Computed values

## WMo2Br12 (space group P-31m)
r2SCAN+U+rVV10 results
mean W Bader volume: 12.5 Å3
mean Mo Bader volume: 15.1 Å3
mean Br Bader volume: 33.1 Å3

## LaAu5Si2 (space group Immm)
r²SCAN results
mean La Bader volume: 22.0 Å3
mean Au Bader volume: 21.5 Å3
mean Si Bader volume: 12.8 Å3

## Ru<sub>4</sub>Ir<sub>5</sub> (space group I4/mmm)
r²SCAN results
mean Ru Bader volume: 12.8 Å3
mean Ir Bader volume: 14.7 Å3

## PbSnVCl6 (space group P-31c)
r2SCAN+U+rVV10 results
mean Pb Bader volume: 24.1 Å3
mean Sn Bader volume: 22.8 Å3
mean V Bader volume: 11.5 Å3
mean Cl Bader volume: 30.8 Å3